Na$_4$P$_2$Ra [R-3m] by PBEsol => volume 25.7 Å³/atom
BaNi$_2$P$_2$ [I4/mmm], (001) biaxial strain, ε = +2.4% by PBEsol => volume 18.0 Å³/atom
CaRh3GaGe [P-6m2] by PET-OMAD-S (machine-learned potential) => volume 16.8 Å³/atom
AlBN$_2$ [Pmc2$_1$], at p = 2 GPa by LDA => volume 7.8 Å³/atom